DFT-r2SCAN predicts that Pd9Bi2Te [P4/mmm] has a number of electrons in occupied 4d states per Pd atom of 9.3, a barycentre of the filled part of the Pd 4d band referenced to the Fermi energy of -2.76 eV, a number of electrons in occupied 6s states per Bi atom of 1.7, a barycentre of the filled part of the Bi 6s band referenced to the Fermi energy of -11.50 eV, a number of electrons in occupied 6p states per Bi atom of 2.9 and a barycentre of the filled part of the Bi 6p band referenced to the Fermi energy of -4.71 eV.